First-principles data

Crystal & Space group & Case & Functional & Remark & Result \\
\hline
AuSn2Bi & R3m & (11-20) facet, 6.4 Å film & DFT-r2SCAN & doubtful & near-Fermi-level density of states (DOS, window half-width ≈ 0.2 eV) 0.458 states/eV per atom \\
TaC & I4/mmm & neutral N in an interstitial position (N_{i}), under -1.6% of biaxial strain in the (001) plane, 32-atom cell, C-rich & r2SCAN+rVV10 & doubtful: it includes the strain energy of another functional's geometry & defect formation enthalpy ΔHf 4.78 eV \\
Co3RhTe4Br4 & R3m & - & r2SCAN+rVV10 & - & average volume per atom 23.9 Å3/atom \\
CsCuZrSe3 & Cmcm & S on the Se site (S_{Se}) (6-fold site), 1 in 18 & DFT-PBEsol & - & substitutional energy -0.35 eV \\
Ta3WCo6 & P1 & - & DFT-PBEsol & - & E_f -0.17 eV atom⁻¹ \\
W2As3 & C2/m & Ni on the W site (Ni_{W}) (6-fold site), 1 in 12 & r2SCAN+rVV10 & - & near-Fermi-level density of states (DOS, window half-width ≈ 0.4 eV) 0.363 states/eV per atom \\
HfAg5 & P4/mmm & - & SevenNet-0 (machine-learned potential) & - & elastic tensor component C44 30.58 GPa; ν (Hill average) 0.425; polycrystalline longitudinal sound velocity 3.208 km/s; S-wave velocity of the polycrystalline material 1.160 km/s; Debye temperature (elastic) 147.8 K \\
ordered PtS0.5Se1.5 & - & two-dimensional crystal & DFT-HSE06 & - & calculated width of the largest electronic gap close to EF 2.095 eV; calculated E_gap (HOMO-LUMO) 2.095 eV \\